DFT results

- ordered Ge₀.₂₅Si₀.₇₅ (Pmn2₁), biaxially strained by +1.5% in the (001) plane: PBE (remark: doubtful: the gap is so narrow that the bands may be inverted) mean electron mass 0.27 m_e
- Ti2MoNiSi4 (Pm), +2.25% shear strain between [010] and [001]: PBEsol density of states within about 0.2 eV of the Fermi level 0.387 states/eV per atom, energy relative to the unstrained cell 3.344 meV/atom, shear stress 3.432 GPa
- LaLuAl2O6 (I-42m), +1% biaxial strain in the (001) plane: PBEsol volume 10.4 Å³/atom
- YGa3N4 (Pm): PBE mean distance from the Y site to its 4 nearest neighbours 2.212 Å
- CrMoW₂N₄ (Cm), biaxially strained by -0.75% in the (100) plane: PBEsol (remark: doubtful) density of states within about 0.2 eV of the Fermi level 0.533 states/eV per atom
- AlP (aluminium phosphide) (P6₃/mmc): optB88-vdW (remark: without LO-TO splitting) top optical phonon 530 cm-1
- TaSi₄C₅ (P3m1): PBE density of states within about 0.2 eV of the Fermi level 0.223 states/eV per atom
- Ti₂W₃ (I4/mmm): PET-OMAD-S (machine-learned potential) volume 15.8 Å³/atom
- Pb2Hg3SeTe4 (Imm2): PET-MAD-S 1.6 (machine-learned potential) lowest optical phonon at the zone centre (negative if imaginary) 13.23 cm⁻¹
- double perovskite LiBa2ReO6 (Fm-3m): r2SCAN volume 13.4 Å³/atom
- VTaS₅ (P2/m): PBEsol volume 20.1 Å³/atom
- SnGePb14 (P-4m2): PBE (remark: doubtful) density of states within about 0.4 eV of the Fermi level 0.368 states/eV per atom